Simulation summary

Mn1 O6 Pd1 Rh1 in P-31c, no. 163 was studied in r2SCAN meta-GGA, where its O 2p electron count per atom (filled states) equals 4.8 and its centroid of the occupied O 2p PDOS (E_F = 0) equals -4.08 eV.